First-principles data

With r²SCAN+rVV10, we obtain for La4Si2PO8Cl in P2_1 a mean atomic volume of 18.1 Å³ per atom. With r2SCAN, we obtain for TaZrC2 in I4_1/amd a shear modulus μ of 207 GPa and a tensile modulus of 501 GPa. With G₀W₀@r²SCAN, we obtain for H2SiCO in P-62m an offset of the lowest direct bandgap above the fundamental bandgap in one-shot GW before excitonic corrections of 0.00 eV. With r²SCAN+rVV10, we obtain for Sn (elemental tin) in Cmmm a net magnetic moment μ of 0.00 μB/atom.